First-principles data

crystal & case & method & remark & Rh 3d core-level shift with respect to Rh_Hf in the -1 charge state [eV] \\
\hline
m-HfO₂ & interstitial rhodium atom (Rhᵢ), charge +1, atom: Rh with 4 O at 2.04 Å and 2 Hf at 2.51 Å, part of the defect & HSE06 ΔSCF on r2SCAN geometries & such values missed their lab check, which had only other elements & -1.67 \\